When the neutral complex [Zr(C6H4NO2)(OH)3(H2O)] in water (distorted octahedral, singlet, ligand bound by 1 carboxyl O and 1 ring N; ligand, in any protonation state: picolinate) is calculated with B3LYP-D4/C-PCM with no outer waters, the maximum harmonic frequency ω_max is 3847 cm^-1.